First-principles data

Calculations on a substrate-free Hf$_{0.5}$Zr$_{0.5}$O$_{2}$ film 6 cation layers thick, cut parallel to the (100) plane of the monoclinic P21/c crystal (Hf/Zr in alternate layers, double-sided adsorption, 2 HCl per side, cell area 27 Å²) with r²SCAN+rVV10 (remark: not checked against measurements) yield an effective coordination number in cation layer 1 from the surface, averaged over both faces of 6.7, an effective coordination number in cation layer 2 from the surface, averaged over both faces of 6.8 and an effective coordination number in cation layer 3 from the surface, averaged over both faces of 6.8.

Calculations on a substrate-free ZrO$_{2}$ film 8 cation layers thick, cut parallel to the ($\bar{1}$01) plane of the monoclinic P21/c crystal (uncapped, biaxial strain: +1.5%) with r²SCAN+rVV10 (remark: not checked against measurements) yield an effective coordination number in cation layer 1 from the surface, averaged over both faces of 4.8, an effective coordination number in cation layer 2 from the surface, averaged over both faces of 6.7, an effective coordination number in cation layer 3 from the surface, averaged over both faces of 7.0 and an effective coordination number in cation layer 4 from the surface, averaged over both faces of 6.7.

With r²SCAN+rVV10, we obtain for an unsupported 8-cation-layer (011) slab cleaved from ferroelectric o-HfO$_{2}$ (Pca21) (polar axis ∥ c, double-sided HF adsorption at 3 per 37 Å² per face) (remark: not checked against measurements) an eff. coordination no., cation layer 1 from the positive-polarization side of 6.3, an eff. coordination no., cation layer 2 from the positive-polarization side of 6.8, an eff. coordination no., cation layer 3 from the positive-polarization side of 6.6, an eff. coordination no., cation layer 4 from the positive-polarization side of 6.5, an eff. coordination no., cation layer 5 from the positive-polarization side of 6.5 and an eff. coordination no., cation layer 6 from the positive-polarization side of 6.6.

With r²SCAN+rVV10, we obtain for a freestanding corundum-type Al$_{2}$O$_{3}$ (α phase, R$\bar{3}$c) nanosheet with (01$\bar{1}$2) faces and a thickness of 5 cation layers (indices based on a 4.8 × 4.8 × 13.0 Å unit cell, bare surfaces) (remark: not checked against measurements) an effective coordination number CN_eff for cation plane 1, starting from the termination with the higher vacuum level of 3.7, an effective coordination number CN_eff for cation plane 2, starting from the termination with the higher vacuum level of 5.6, an effective coordination number CN_eff for cation plane 3, starting from the termination with the higher vacuum level of 5.7, an effective coordination number CN_eff for cation plane 4, starting from the termination with the higher vacuum level of 5.8 and an effective coordination number CN_eff for cation plane 5, starting from the termination with the higher vacuum level of 4.8.

Calculations on a free-standing (11-20) film of 10 cation layers cut from wurtzite (P63mc) ZnO (with 1 × (O added as a peroxide) on each face per 29 Å² cell) with r²SCAN+rVV10 (remark: not checked against measurements) yield an effective coordination number in cation layer 1 from the surface, averaged over both faces of 3.1, an effective coordination number in cation layer 2 from the surface, averaged over both faces of 4.0, an effective coordination number in cation layer 3 from the surface, averaged over both faces of 4.0, an effective coordination number in cation layer 4 from the surface, averaged over both faces of 4.0 and an effective coordination number in cation layer 5 from the surface, averaged over both faces of 4.0.

Calculations on a freestanding AlN thin film with (11$\bar{2}$0) orientation and 10 cation layers derived from the wurtzite structure (P63mc) (with 1 adsorbed NH$_{3}$ per face in a 27 Å² surface unit cell) with r²SCAN+rVV10 (remark: not checked against measurements) yield an effective coordination number in cation layer 1 from the surface, averaged over both faces of 3.5, an effective coordination number in cation layer 2 from the surface, averaged over both faces of 4.0, an effective coordination number in cation layer 3 from the surface, averaged over both faces of 4.0, an effective coordination number in cation layer 4 from the surface, averaged over both faces of 4.0 and an effective coordination number in cation layer 5 from the surface, averaged over both faces of 4.0.

With r²SCAN+rVV10, we obtain for a free-standing α-PbO$_{2}$-type (Pbcn) GeO$_{2}$(001) slab with 3 cation layers (indices based on a 4.3 × 5.3 × 4.8 Å unit cell, bare surfaces) (remark: not checked against measurements; it may have no barrier to the lower form; only metastable) an effective coordination number in cation layer 1 from the surface, averaged over both faces of 4.0 and an effective coordination number in cation layer 2 from the surface, averaged over both faces of 6.0.

Calculations on an isolated slab of 3 cation layers cleaved from bulk Fm-3m fluorite CeO$_{2}$ parallel to (100) (zero adsorbate coverage) with r²SCAN+rVV10 (remark: not checked against measurements) yield an effective coordination number in cation layer 1 from the surface, averaged over both faces of 5.1 and an effective coordination number in cation layer 2 from the surface, averaged over both faces of 6.7.

Calculations on the 5-cation-layer rutile (P42/mnm) SnO$_{2}$(100) slab in vacuum (zero adsorbate coverage) with r²SCAN+rVV10 (remark: not checked against measurements) yield an effective coordination number in cation layer 1 from the surface, averaged over both faces of 4.9, an effective coordination number in cation layer 2 from the surface, averaged over both faces of 6.0 and an effective coordination number in cation layer 3 from the surface, averaged over both faces of 6.0.

Calculations on a free-standing (100) film of 8 cation layers cut from anatase (I41/amd) TiO2 (2×1 cell, with 4 HF taken up on each face per 72 Å² cell) with r²SCAN+rVV10 (remark: not checked against measurements) yield an effective coordination number in cation layer 1 from the surface, averaged over both faces of 5.6, an effective coordination number in cation layer 2 from the surface, averaged over both faces of 5.9, an effective coordination number in cation layer 3 from the surface, averaged over both faces of 6.0 and an effective coordination number in cation layer 4 from the surface, averaged over both faces of 6.0.